Simulation summary

optB88-vdW//rev-vdW-DF2 gives SiH4* → SiH3* + H* on Cp-precovered Mo(110) (2.3 Cp/nm²) (cell cross-section 1.75 nm^2) (remark: the same calculation in rev-vdW-DF2 missed its lab check on clean surfaces' barriers; the clean surface's value is doubtful; the clean surface's cell may differ in width) an energy of the transition state less that on the clean surface, both relative to the gas of -0.04 eV.